Calculated properties

Crystal	Symmetry	Case	Theory	Computed bandgap [eV]	measured
BaSrHf2O6	R3m	on the lattice of BaSrTi2O6	GW (G0W0 from PBEsol)	5.51	-
1T-HfSe₂	P3̄m1	at 3 GPa	r²SCAN+D3(BJ)	0.41	HfSe2 (P-3m1) at ambient pressure: band gap = 1.13 eV
Ag3Cu3Sn2	Amm2	-0.8% biaxial strain in the (001) plane	LDA	0.00	-
AuInSn	Cm	+3% biaxial strain in the (001) plane, other dimensions held	LDA	0.00	-
Cs₂ClBr	P4/mmm	(001) biaxial strain, ε = +1.2%	PBE	4.82	-
GeBi₃InTe₇	P3m1	-	rVV10	0.18	-
In₂PCl	P6̄m2	at 6 GPa	PBEsol0	0.00	-
Cd₂SSe	P4̄m2	(110) biaxial strain, ε = +1.5%	PBE	0.61	-
Cs4WSeO6	P3	-	HSE06@PBE	3.52	-
NaBaCeAsO₆	F4̄3m	-	SCAN	2.00	-
H₂SeO₄	P2₁2₁2₁	[010] axis strained uniaxially by +1%	HSE06@PBE	5.67	-
CoAgCuPd	P3m1	-	PBEsol	0.00	-